{"compound": "HgCd2Se2Te", "space_group": "Imm2, orthorhombic", "method": "HSE06", "calculated smallest valence-to-conduction band gap at the same k-point [eV]": 0.709}
{"compound": "CsAlH2 (cesium aluminum hydride)", "space_group": "Cmcm, orthorhombic", "system": "(100)-oriented surface, 11.9 Å film", "method": "HSE06", "calculated smallest valence-to-conduction band gap at the same k-point [eV]": 0.686}
{"compound": "Sr2CaIn2As4 (strontium calcium indium arsenide)", "space_group": "C2/m, monoclinic", "system": "(110)-oriented surface, 8.1 Å film", "method": "mTASK", "calculated smallest valence-to-conduction band gap at the same k-point [eV]": 0.924}
{"compound": "AsP3", "space_group": "Cm, monoclinic", "system": "2D form, 1 layer", "method": "HSE06+D3(BJ)", "calculated smallest valence-to-conduction band gap at the same k-point [eV]": 2.670}